Simulation summary

r2SCAN run on Au2HgSiS3Se [Cm] finished: softest optical mode frequency at q = 0 (negative if unstable) = 17.06 cm-1